[TASK] BeCdMg₄S₆ [P2/m]: directional harmonic mean hole mass ⟨1/mh*⟩⁻¹ = 0.702 m_e
[PBEsol] Y₃Li₂NaS₆ [C2/m]: directional harmonic mean hole mass ⟨1/mh*⟩⁻¹ = 0.875 m_e, G_Hill = 31.83 GPa, Hill-averaged Young's modulus = 78.82 GPa, Hill-averaged Poisson ratio = 0.238, aggregate compressional wave velocity VP = 5.261 km s⁻¹
[PBEsol+D3(BJ)] N [C2/m], at 1 GPa (remark: doubtful): directional harmonic mean hole mass ⟨1/mh*⟩⁻¹ = 3.777 m_e
[LDA] ordered In₀.₆Al₀.₄P [R3m]: directional harmonic mean hole mass ⟨1/mh*⟩⁻¹ = 0.225 m_e
[PBEsol] Cd₃PbS₄ [Pm], (001) biaxial strain, ε = +0.75%: directional harmonic mean hole mass ⟨1/mh*⟩⁻¹ = 0.841 m_e, elastic strain energy = 0.508 meV per atom, average in-plane stress (tensile positive) = 0.476 GPa
[PBEsol] CsCl-type SrTe [Pm3̄m]: directional harmonic mean hole mass ⟨1/mh*⟩⁻¹ = 0.250 m_e, median of the energy distribution of optical transitions = 4.137 eV
[PBEsol] scheelite-type CaSeO₄: directional harmonic mean hole mass ⟨1/mh*⟩⁻¹ = 5.857 m_e
[LDA] C₈H₂₆Al₂N₄ [P1̄], at a pressure of 6 GPa: directional harmonic mean hole mass ⟨1/mh*⟩⁻¹ = 2.721 m_e
[r2SCAN] BiBaPO₆ [P312] (remark: doubtful): directional harmonic mean hole mass ⟨1/mh*⟩⁻¹ = 4.921 m_e
[r2SCAN+D3(BJ)] AgH₄C₂N₃Se₂ [P2₁/c]: directional harmonic mean hole mass ⟨1/mh*⟩⁻¹ = 1.070 m_e, G_Hill = 7.30 GPa, Hill-averaged Young's modulus = 19.24 GPa, Hill-averaged Poisson ratio = 0.318
[LDA] Te₂SbAsCl₂ [Cm]: directional harmonic mean hole mass ⟨1/mh*⟩⁻¹ = 0.601 m_e
[r2SCAN] CdAl2SiO6 [R3] (remark: doubtful): directional harmonic mean hole mass ⟨1/mh*⟩⁻¹ = 1.846 m_e
[vdW-DF-C09] NbOBrI₂ [C2/m]: directional harmonic mean hole mass ⟨1/mh*⟩⁻¹ = 1.120 m_e
[PBEsol] Pb₃GeS₃Se [R3m], same cell size and shape as Pb₃SnS₃Se: directional harmonic mean hole mass ⟨1/mh*⟩⁻¹ = 0.139 m_e
[PBEsol] In₂LaNaI₆ [R3], uniaxially strained by -4.5% along [0001]: directional harmonic mean hole mass ⟨1/mh*⟩⁻¹ = 1.381 m_e, elastic strain energy = 2.053 meV per atom, tension-positive uniaxial stress = -0.307 GPa
[r2SCAN] Cu₂CaSrF₈ [I422] (remark: doubtful): directional harmonic mean hole mass ⟨1/mh*⟩⁻¹ = 8.620 m_e